Calculated properties

| Formula | Case | Functional | Minimum bond distance r_min(Al–O) [Å] | Al-O bond length (max) [Å] | Al(surface)-O(adsorbate) bond distance [Å] |
|---|---|---|---|---|---|
| pristine (0001) facet of α-phase Al2O3 | surface Al atom (bonded to 3 O, and to O of the adsorbate; 0.3 Å above the adsorbate-free surface's top heavy atom; one of 3 alike) beside intact adsorbed Ti(OiPr)4, coverage 0.73 per nm² | r2SCAN+rVV10 | 1.71 | 1.78 | 1.81 |